compound; system; theory; remark; result
beta-Ga2O3; C dopant on an O site neighboring a Si dopant on a Ga site (CO–SiGa), charge 0, spin 1/2, on the Ga site with 4 O at a mean 1.84 Å and the O site with 3 Ga at a mean 1.87 Å, about C1 symmetry, nucleus: O with 1 Si at 1.68 Å and 2 Ga at 2.05 to 2.15 Å, 2.81 Å from the atom with the most spin; DD-PBE0 on HSE06 geometries; -; "a_iso(¹⁷O) -7.71 MHz; anisotropic part b of the ¹⁷O hyperfine interaction (A∥ = a_iso + 2b) -2.50 MHz; ¹⁷O quadrupolar coupling constant C_Q -3.21 MHz; spin density integrated over the atom's Voronoi cell 0.014 electrons"
reaction Co(cyclo[CCHCHCHCH])* → Co* + cyclo[CCHCHCHCH]* on Co/Si-terminated CoSi2(110); -; optB88-vdW//rev-vdW-DF2; this method puts whole depositions too far uphill; ΔE of reaction with adsorbates at infinite separation -0.19 eV